Compound & Symmetry & Theory & Result \\
\hline
ZrNiGe2 & P4/nmm & r2SCAN & interband ε$_{2}$ averaged over 800–2500 nm 40 \\
Sr4Si2O7F2 & P21/c & r2SCAN & C44 44.3 GPa; C55 37.3 GPa; C66 53.3 GPa; C15 3.2 GPa; C25 -0.5 GPa; C35 0.2 GPa \\
PdS$_{2}$Cl$_{6}$ & P-1 & r²SCAN+rVV10 & energy above hull (E$_{hull}$) 4 meV per atom; cohesive energy 2.52 eV atom⁻¹; D$_{calc}$ 2.85 g/cm^3 \\
RbAcSiSe$_{4}$ & P2$_{1}$/m & r²SCAN+rVV10 & average volume of rubidium atoms by Bader partitioning 28.9 Å3; average volume of actinium atoms by Bader partitioning 25.4 Å3; average volume of silicon atoms by Bader partitioning 7.9 Å3; average volume of selenium atoms by Bader partitioning 38.1 Å3 \\
Ba$_{2}$Au$_{2}$P & C2/m & r²SCAN+rVV10 & DOS at the Fermi level 0.47 per eV per atom \\
Sr$_{3}$Mg$_{7}$Zn$_{4}$ & C2/m & r2SCAN & imaginary part of the dielectric constant due to interband transitions at 3 eV 6.5; imaginary part of the dielectric constant due to interband transitions at 5 eV 2.2 \\
SrSc2S3 & P-3m1 & r2SCAN & per-atom electron population of the occupied Sc(3d) states 1.9; per-atom electron population of the occupied S(3p) states 5.0; mean energy of the filled sulfur 3p states measured from the Fermi level -5.08 eV \\
PbU$_{3}$O$_{8}$ & P-1 & r²SCAN+U & electron m* (∥ a) 3.4 m_0; electron mass 2° off the [01−1] direction 38 m_0 \\
W$_{2}$Rh$_{5}$Ir & Amm2 & r2SCAN & formation enthalpy -0.30 eV atom⁻¹ \\
La2Co2P2N & C2/m & r2SCAN & calculated band gap 0.00 eV \\
Ag$_{2}$(NH$_{3}$)$_{4}$SO$_{4}$ & P-42$_{1}$c & r²SCAN+rVV10 & compression modulus 32 GPa \\
MnH10C8O12 & P-1 & r²SCAN+U+rVV10 shifted to the HSE06 gap & static refractive index n(0) 1.77; high-frequency relative permittivity 3.14; index of refraction n for 589 nm light 1.83; zero-frequency electronic birefringence Δn(0) 0.468; 589 nm birefringence 0.530; Abbe number 19 \\
VPt$_{5}$Ge & P4/mmm & r2SCAN & 400–700 nm absorption cross section per volume of a sphere in water in the small-particle limit 7.9 μm²/μm³; 700–1350 nm absorption cross section per volume of a sphere in water in the small-particle limit 3.1 μm²/μm³ \\
SrHCl & P4/nmm & r2SCAN & compression modulus 43 GPa \\
C$_{10}$H$_{6}$Cl$_{4}$O$_{2}$P$_{2}$ & P2$_{1}$ & r²SCAN+rVV10 shifted to the HSE06 gap & refractive index nearly perpendicular to (100) at a wavelength of 589 nm 1.85; refractive index n$_{b}$ at 589 nm 1.93; n(589 nm) at 4° from c 1.98 \\
MgFeV(P$_{2}$O$_{7}$)$_{2}$ & P1 & r²SCAN+U & shear modulus G 44.6 GPa; modulus of elasticity 111 GPa; Poisson's coefficient ν 0.24; D$_{calc}$ 3.06 g/cm^3; bulk modulus −V(∂P/∂V) 65.7 GPa; universal anisotropy index (5G_V/G$_{R}$ + K$_{V}$/K$_{R}$ − 6) 0.71 \\